Calculated properties

When Ge₃Sb₂Se₆ (space group C2/m) is calculated with r²SCAN+D4, the density is 5.41 g/cc and the energy relative to competing phases is 36 meV/atom.
We ran PBEsol on Hf₃P₂S₂ (space group Cmmm) and found that its heat of formation is -1.4 eV/atom.